Calculated properties

r2SCAN run on MnPtZn2 (I4/mmm) finished: absolute value of the spin moment μ_S at the Mn site (SOC included) = 3.97 μB
r2SCAN run on KSr2PuO6 (P21/c) finished: absolute value of the spin moment μ_S at the Pu site (SOC included) = 1.07 μB, total m_s (with SOC) = 0.97 μB per formula unit
r2SCAN run on HfMnIn5 (P4/mmm) finished: absolute value of the spin moment μ_S at the Mn site (SOC included) = 3.51 μB
r2SCAN+U run on CeU4O10 (R-3m) finished: absolute value of the spin moment μ_S at the Ce site (SOC included) = 0.61 μB, total m_s (with SOC) = 7.60 μB per formula unit
r2SCAN run on TaFeGa (Imma) finished: absolute value of the spin moment μ_S at the Fe site (SOC included) = 2.32 μB, total m_s (with SOC) = 2.27 μB per formula unit
r2SCAN run on CoPdSb2 (P-3m1) finished: absolute value of the spin moment μ_S at the Co site (SOC included) = 0.59 μB
r2SCAN+U run on CoSnTeO6 (P-31c) finished: absolute value of the spin moment μ_S at the Co site (SOC included) = 2.68 μB
r2SCAN+rVV10 run on NaTlPuBr6 (P-31c) finished: absolute value of the spin moment μ_S at the Pu site (SOC included) = 3.82 μB, total m_s (with SOC) = 3.86 μB per formula unit
r2SCAN run on WCr2Ni9 (P4/mmm) finished: absolute value of the spin moment μ_S at the Cr site (SOC included) = 2.81 μB, total m_s (with SOC) = 6.23 μB per formula unit
r2SCAN+U+rVV10 run on Fe2SbCl8 (C2/m) finished: absolute value of the spin moment μ_S at the Fe site (SOC included) = 3.59 μB
r2SCAN+U run on CsPb2PuO6 (R3) finished: absolute value of the spin moment μ_S at the Pu site (SOC included) = 1.18 μB
r2SCAN+U+rVV10 run on TlBa2MnCl8 (P-1) finished: absolute value of the spin moment μ_S at the Mn site (SOC included) = 3.78 μB, total m_s (with SOC) = 4.00 μB per formula unit
r2SCAN run on La4InSn3 (Pmm2) finished: absolute value of the spin moment μ_S at the La site (SOC included) = 0.14 μB
r2SCAN+rVV10 run on Tl3Mn2PaTe6 (C2/m) finished: absolute value of the spin moment μ_S at the Mn site (SOC included) = 4.43 μB
r2SCAN+rVV10 run on Tl2Sc2PaS6 (C2/m) finished: absolute value of the spin moment μ_S at the Pa site (SOC included) = 0.77 μB, total m_s (with SOC) = 0.92 μB per formula unit
r2SCAN+U run on Fr2LiCrF6 (P-3m1) finished: absolute value of the spin moment μ_S at the Cr site (SOC included) = 2.40 μB, total m_s (with SOC) = 3.00 μB per formula unit
r2SCAN+rVV10 run on ZnAmCl4 (I41/a) finished: absolute value of the spin moment μ_S at the Am site (SOC included) = 6.41 μB
r2SCAN+U run on Li2HgMnCl6 (R3) finished: absolute value of the spin moment μ_S at the Mn site (SOC included) = 4.47 μB
r2SCAN+rVV10 run on Ti2At3Cl3 (P-62m) finished: absolute value of the spin moment μ_S at the Ti site (SOC included) = 0.61 μB
r2SCAN+rVV10 run on Cr2ZrTe4 (C2/m) finished: absolute value of the spin moment μ_S at the Cr site (SOC included) = 3.53 μB, absolute value of the spin moment μ_S at the Zr site (SOC included) = 0.45 μB, absolute value of the spin moment μ_S at the Te site (SOC included) = 0.13 μB, total m_s (with SOC) = 7.79 μB per formula unit
r2SCAN run on Ta5CrFe4 (P4/mmm) finished: absolute value of the spin moment μ_S at the Cr site (SOC included) = 0.68 μB, total m_s (with SOC) = 3.18 μB per formula unit
r2SCAN run on TlCuPO4 (C2/c) finished: absolute value of the spin moment μ_S at the Cu site (SOC included) = 0.66 μB
r2SCAN run on Na4Pu3HfS8 (R-3m) finished: absolute value of the spin moment μ_S at the Pu site (SOC included) = 4.67 μB, total m_s (with SOC) = 15.53 μB per formula unit
r2SCAN run on Yb2RhIrO6 (C2/m) finished: absolute value of the spin moment μ_S at the Yb site (SOC included) = 0.65 μB, absolute value of the spin moment μ_S at the Ir site (SOC included) = 0.17 μB, total m_s (with SOC) = 1.76 μB per formula unit
r2SCAN run on MnPt8Zn2 (C2/m) finished: absolute value of the spin moment μ_S at the Mn site (SOC included) = 4.04 μB
r2SCAN+U run on LuFeTeO6 (P-31c) finished: absolute value of the spin moment μ_S at the Fe site (SOC included) = 4.02 μB
r2SCAN+rVV10 run on Rb4AcU3Te8 (R-3m) finished: absolute value of the spin moment μ_S at the U site (SOC included) = 2.68 μB, total m_s (with SOC) = 8.68 μB per formula unit
r2SCAN run on Eu3Au2 (R-3) finished: absolute value of the spin moment μ_S at the Eu site (SOC included) = 6.86 μB, total m_s (with SOC) = 22.07 μB per formula unit
r2SCAN run on MgFePdPt (F-43m) finished: absolute value of the spin moment μ_S at the Fe site (SOC included) = 3.42 μB, absolute value of the spin moment μ_S at the Pt site (SOC included) = 0.24 μB, total m_s (with SOC) = 3.69 μB per formula unit
r2SCAN run on SrYPuO6 (P-31c) finished: absolute value of the spin moment μ_S at the Pu site (SOC included) = 1.06 μB, total m_s (with SOC) = 0.96 μB per formula unit
r2SCAN run on CoIrGe (Pnma) finished: absolute value of the spin moment μ_S at the Co site (SOC included) = 1.61 μB, total m_s (with SOC) = 1.54 μB per formula unit
r2SCAN run on Pt3AuO6 (Cmmm) finished: absolute value of the spin moment μ_S at the Au site (SOC included) = 0.37 μB, total m_s (with SOC) = 0.75 μB per formula unit